First-principles data

According to DFT (LDA), Ti2WCo3AlGe2 (Pm, No. 6) has a net magnetization of 0.00 μ_B/atom.